1. Li2Mn3F8 [P-1]: r2SCAN+U theoretical minimum direct band gap 4.18 eV